| Compound | Symmetry | Case | Theory | Remark | Result |
|---|---|---|---|---|---|
| rutile tin(IV) oxide | P42/mnm | Ag substituting for Sn, charge +1, atom: Sn with 6 O at 2.05 to 2.08 Å, 3.2 Å from the defect | PBEsol ΔSCF on r2SCAN geometries | such values missed their lab check, which had only other elements | E_B(Sn 3d) − E_B(Sn 3d, perfect crystal) 0.23 eV |
| GaN (gallium mononitride) | - | defect pair of Sn substituting for Ga and a N vacancy defect, charge +2, atom: Sn with 3 N at 2.10 to 2.11 Å, part of the defect | PBEsol ΔSCF on r2SCAN geometries | such values missed their lab check, which had only other elements | Sn 3d binding energy minus that of tin substituting for gallium in charge state +1 -0.02 eV |
| monoclinic HfO2 | P21/c | Sn on Hf's site next to interstitial O, charge +2, atom: Sn with 7 O at 2.04 to 2.44 Å, part of the defect | r2SCAN ΔSCF | such values missed their lab check, which had only other elements | Sn 3d binding energy minus that of tin substituting for hafnium in charge state 0 0.68 eV; Sn 3d BE shift due to initial-state effects, relative to the Sn-on-Hf defect at q = 0 0.70 eV; final-state component of the Sn 3d CLS (vs. Sn_Hf with q = 0) -0.02 eV |
| InGaZnO4 (indium gallium zinc oxide) | P2/m | defect pair of Sn substituting for In and a Zn vacancy defect, Ga and Zn ordered in rows, charge -1, on the In site with 6 O at 2.17 to 2.23 Å, atom: Sn with 6 O at 2.02 to 2.16 Å, part of the defect | PBEsol ΔSCF on r2SCAN geometries | such values missed their lab check, which had only other elements | Sn 3d binding energy minus that of tin substituting for gallium in charge state +1 -0.93 eV |